bare Cu(100), N atom (in C6H18N3Sn; bonded to 2 C and Sn; one of 2 alike) of reacted Sn(NMe2)4 (split into C6H18N3Sn (on Cu) and C2H6N (on Cu)), coverage 0.99 per nm²
functional: r²SCAN ΔSCF on r²SCAN+rVV10 geometries
remark: not checked against measurements; other products may be lower
vacuum-referenced N 1s binding-energy shift (using the adsorbate-free surface work function) relative to N bonded to 2 C and Sn in gaseous Sn(NMe2)4: -1.25 eV
initial-state ΔBE of N 1s (reference: N bonded to 2 C and Sn in Sn(NMe2)4 vapor, work function of the adsorbate-free surface added): 0.54 eV
final-state (screening) part of the N 1s shift (relative to N bonded to 2 C and Sn in gaseous Sn(NMe2)4, after adding the adsorbate-free surface's work function): -1.79 eV

Si₃N₄ on polar-face GaN, N atom (bonded to 2 Si at 1.73 to 1.76 Å and 1 Ga at 1.98 Å; 0.0 Å from the defect's centre; 1.3 Å into the amorphous Si3N4 from the interface at the Ga face (0001) of GaN) at an N dangling bond (backed by two Si and one Ga) (charge +1; 1.3 Å into the amorphous Si3N4 from the interface at the Ga face (0001) of GaN) in a stack
functional: r²SCAN ΔSCF on HSE06 geometries
remark: atoms' shifts narrowly missed their lab check; one small model of the interface; includes a wider rearrangement of the stack
defect-induced shift in the N 1s binding energy of the same atom: -1.01 eV

hydroxylated monoclinic ZrO₂ (1̄11) facet with 4.5 μ-OH groups per nm², N atom (bonded to 3 Si, and to Zr of the surface) of intact adsorbed trisilylamine, coverage 0.75 × 10¹⁴ cm⁻²
functional: r²SCAN ΔSCF on r²SCAN+rVV10 geometries
remark: not checked against measurements
N 1s XPS peak shift in binding energy, referenced to N with 3 bonded Si neighbours in SiH₃(NSi₂H₆) vapour: -1.82 eV
N 1s BE shift, initial-state part (reference: N bonded to 3 Si in gas-phase SiH₃(NSi₂H₆)): -0.27 eV
N 1s core-level shift minus its initial-state part, relative to N bonded to 3 Si in gas-phase SiH₃(NSi₂H₆): -1.55 eV

β-Si₃N₄(0001) surface with 6.0 NH₂ and 6.0 NH groups per nm², N atom (in C7H13N2Zr; bonded to 2 C and Zr; accepting an H bond from N) of the adsorbed product of the step N-Zr(C5H5)(NMe2)2* + NH3 → N-Zr(C5H5)(NH2)(NMe2)* + HNMe2 (earlier: ZrCp(NMe2)3 binds at N-H and loses NMe2 as HNMe2), coverage 0.67 × 10¹⁴ cm⁻²
functional: r²SCAN ΔSCF on r²SCAN+rVV10 geometries
remark: not checked against measurements; the product may have lower forms
N 1s core-level binding-energy shift relative to N bonded to 2 C and Zr in gaseous ZrCp(NMe2)3, averaged over 3 such atoms: -1.03 eV
initial-state part of the N 1s shift (relative to N bonded to 2 C and Zr in gaseous ZrCp(NMe2)3, a mean over 3 such atoms): -0.29 eV
final-state (screening) part of the N 1s shift (relative to N bonded to 2 C and Zr in gaseous ZrCp(NMe2)3, a mean over 3 such atoms): -0.74 eV

SiO₂ over Si₃N₄, N atom (bonded to 2 Si at 1.66 to 1.70 Å and 1 As at 2.04 Å; bonded to the added As; 1.8 Å into the amorphous Si3N4 from the interface) at a Si dangling bond (backed by two N and one O) with As in place of the Si (charge 0; 0.4 Å into the amorphous Si3N4 from the interface) in a stack
functional: PBEsol ΔSCF on HSE06 geometries
remark: atoms' shifts narrowly missed their lab check; one small model of the interface
defect-induced shift in the N 1s binding energy of the same atom: -0.31 eV
initial-state contribution to the N 1s core-level shift relative to the same atom without the defect: 0.06 eV
final-state contribution to the N 1s core-level shift relative to the same atom without the defect: -0.37 eV

α-cristobalite SiO2(101) with 4.9 single silanols per nm², N atom (in C6H20N4Ta; bonded to 2 C and Ta; accepting an H bond from O) of the adsorbed product of the step O-Ta(NMe2)4* + NH3 → O-Ta(NH2)(NMe2)3* + HNMe2 (earlier: Ta(NMe2)5 binds at O-H and loses NMe2 as HNMe2), coverage 0.61 per nm²
functional: PBEsol ΔSCF on r²SCAN+rVV10 geometries
remark: not checked against measurements; the product may have lower forms
N 1s core-level shift referenced to N with 2 C neighbours and one Ta neighbour in Ta(NMe2)5 vapour, averaged over 5 such atoms: 1.27 eV

wurtzite aluminium nitride, (Y_Al–Sc_Al) defect complex, charge 0, atom: N with 2 Al at 1.84 Å, 1 Sc at 2.04 Å and 1 Y at 2.16 Å, 2.0 Å from the defect
functional: PBEsol ΔSCF on r²SCAN geometries
remark: such values missed their lab check
N 1s core-level shift (CLS) referenced to the ideal bulk crystal: -0.68 eV

non-crystalline Al₂O₃ carrying 7.2 OH per nm² of surface, N atom (bonded to C and W) of intact adsorbed W(NtBu)2(NMe2)2, coverage 0.45 × 10¹⁴ cm⁻²
functional: PBEsol ΔSCF on r²SCAN+rVV10 geometries
remark: not checked against measurements; one small patch, and a learned potential made the glass; the surface is metastable, as it has a lower form; at best metastable, as a reacted form is lower
core-level N 1s binding-energy shift (relative to N bonded to C and W in gaseous W(NtBu)2(NMe2)2): 0.66 eV

hafnium orthosilicate (HfSiO₄) (space group I4₁/amd), (P_Si–N_O) defect complex, charge -2, atom: N with 1 P at 1.56 Å and 2 Hf at 2.11 to 2.14 Å, part of the defect
functional: r²SCAN ΔSCF
remark: such values missed their lab check
N 1s core-level binding energy shift relative to substitutional N on the O site in charge state -1: 0.27 eV
initial-state term of ΔE_B(N 1s) (reference: N on the O site, defect charge -1): 0.24 eV
final-state component of the N 1s CLS (vs. N_O with q = -1): 0.03 eV

Mo(110) with one threefold-site O atom per two top-layer Mo atoms (2×1 periodicity), N atom (bonded to 2 C and Hf) of intact adsorbed HfCp(NMe2)3, coverage 0.89 × 10¹⁴ cm⁻²
functional: PBEsol ΔSCF on r²SCAN+rVV10 geometries
remark: not checked against measurements; at best metastable, as a reacted form is lower; the hole is probably overscreened in this small cell
core-level N 1s binding-energy shift (relative to N bonded to 2 C and Hf in gaseous HfCp(NMe2)3, a mean over 3 such atoms, after adding the adsorbate-free surface's work function): 0.09 eV

fully strained Al₀.₂₅Ga₀.₇₅N epilayer on GaN(0001), N atom (bonded to 4 Ga at 1.94 to 1.96 Å; 3.2 Å from the defect's centre; 3.5 Å into the GaN from the interface at the N face (000-1) of GaN) at an N vacancy (charge 0; spin moment 1 μB; 3.6 Å into the GaN from the interface at the N face (000-1) of GaN) in a stack
functional: HSE06 ΔSCF
remark: atoms' shifts narrowly missed their lab check; one small model of the interface; the alloy is an ordered stand-in; the mean of any spin-split line
defect-induced shift in the N 1s binding energy of the same atom: -0.13 eV

Si(100)-p(2×2) (clean, buckled dimers), N atom (in C9H17HfN2; bonded to 2 C and Hf) of the adsorbed product of the step HfCp(NMe2)3 → Hf(C5H5)(NMe2)2* + NMe2*, coverage 0.85 × 10¹⁴ cm⁻²
functional: HSE06 ΔSCF on r²SCAN+rVV10 geometries
remark: not checked against measurements; the product may have lower forms
core-level N 1s binding-energy shift relative to N bonded to 2 C and Hf in gaseous HfCp(NMe2)3, a mean over 3 such atoms: 0.64 eV